With MACE-MPA-0 (machine-learned potential), we obtain for trigonal ScLaO3 (space group P3m1, trigonal) (remark: without LO-TO splitting) an ω_max(Γ) of 560 cm^-1.
Calculations on Cs3ZnCl5 (space group I4/mcm) (+1.5% uniaxial strain along [100]) with PBEsol yield an effective mass of electrons of 0.42 m0.
Calculations on a 2D form of CaHBr with r2SCAN+D3(BJ)-ATM+SOC yield an ionization potential (IP) of 7.1 eV.
With PBE+D3(BJ), we obtain for orthorhombic B4N3As (space group Pmm2, orthorhombic) a mass per unit volume of 3.058 g/cc, an average nearest-neighbour interatomic distance of 1.530 angstrom, a lattice parameter along the a axis of 2.710 angstrom, a b of 6.635 angstrom, a unit cell dimension c of 4.837 angstrom and a mean As-site bond distance (CN = 3) of 1.777 angstrom.
Calculations on tetragonal ordered Hf0.25Zr0.75O2 (space group I-42m, tetragonal) (at a pressure of 3 GPa) with r2SCAN (remark: doubtful) yield a hole effective mass (harmonic mean over directions) of 1.564 m0.
With r2SCAN, we obtain for orthorhombic VMnO4 (space group Imma, orthorhombic) a magnetic moment of 0.0 Bohr magnetons per atom.
Calculations on Co3Pd2Ni3 (space group Pm) (-1% biaxial strain in the (001) plane) with MACE-MPA-0 (machine-learned potential) yield an average volume per atom of 12 Å³/atom.
With rigid-ion Morse (force field), we obtain for Zn3MnO4 (space group Pm-3m) an arithmetic mean of the Voigt and Reuss shear moduli of 100.4 GPa, a Hill-averaged Young's modulus of 251.3 GPa, a maximum phonon frequency at Γ (simulation cell) of 748.7 cm^-1, a νH of 0.251, an isotropic aggregate VP of 6.631 km/s and a polycrystalline transverse sound velocity of 3.824 km/s.
With PBEsol, we obtain for SnGeTiSiO8 (space group Imm2) a bulk modulus B0 of 232 GPa.
Calculations on SiSn (space group R-3m) with PBEsol yield a lattice parameter along the a axis of 4.241 angstrom, a unit cell dimension c of 20.70 angstrom, a mass per unit volume of 4.537 g/cc, an average nearest-neighbour interatomic distance of 2.470 angstrom, a shortest Si nearest-neighbour distance of 2.344 angstrom and a maximum first-shell Si–neighbour separation r_max of 2.597 angstrom.
With RPBE, we obtain for Nb7Cu6 (space group R-3m) an average volume per atom of 16 Å³/atom.
Calculations on orthorhombic SnZnPAs (space group Pmm2, orthorhombic) (uniaxial [010] strain of +1%) with PBE yield a minimum optical phonon frequency ω_min at the Γ point (imaginary modes negative) of 66.14 cm^-1.
With PBE+D2, we obtain for a 2D form of H3OF an ionization potential (IP) of 8.9 eV.
With GFN1-xTB (tight binding), we obtain for Co3Ni5Si3Ge (space group Pm) (remark: without LO-TO splitting) an ω_max(Γ) of 375 cm^-1.
Calculations on L12 Co3Pd with PET-OMat-S (machine-learned potential) (remark: without LO-TO splitting) yield an ω_max(Γ) of 236 cm^-1.
With PET-OMat-S (machine-learned potential), we obtain for Ga3AlP4 (space group Amm2) (-1.5% biaxial strain in the (001) plane) a ΔE vs. the undeformed cell of 3.900 meV atom⁻¹ and an avg. in-plane stress (+ = tension) of -2.022 GPa.
With PBE, we obtain for a sheet of BiSbGa2Te6 (+3% biaxial strain in its plane) (remark: doubtful) an ionization potential (IP) of 5.1 eV.
With PET-OMAD-S (machine-learned potential), we obtain for monoclinic ordered Sc0.25Ga0.5Al0.25N (space group Pm, monoclinic) a ΔEf of -1.1 eV/atom.
Calculations on monoclinic MoRb2O4 (uniaxial [100] strain of +0.75%) with PBEsol (remark: doubtful) yield an effective mass of electrons of 1.89 m0.
With HSE06@PBE, we obtain for trigonal ordered In0.5Al0.25Ga0.25S0.25Se0.75 (space group P3m1, trigonal) (uniaxial [1-100] strain of +1.6%) a calculated electronic band gap of 1.2 eV.
With LAK, we obtain for orthorhombic MoW4Nb3 (space group Cmm2, orthorhombic) ((001) plane strained biaxially by +2%, remaining dimensions unchanged) a near-Fermi-level density of states (DOS, window half-width ≈ 0.2 eV) of 0.645 states/eV per atom.
Calculations on orthorhombic TaTiGe2 (space group Cmmm, orthorhombic) (at a pressure of 5 GPa) with LDA yield a near-Fermi-level density of states (DOS, window half-width ≈ 0.2 eV) of 0.544 states/eV per atom.
Calculations on monoclinic HgPb3Se4 (space group Pm, monoclinic) with PET-OMat-S+D3(BJ) (machine-learned potential) (remark: without LO-TO splitting) yield an ω_max(Γ) of 160 cm^-1.
With HSE06@PBE, we obtain for monoclinic ordered Si2.5Ge0.5N4 (space group Pm, monoclinic) (uniaxial [100] strain of +1.5%) a calculated electronic band gap of 5.5 eV.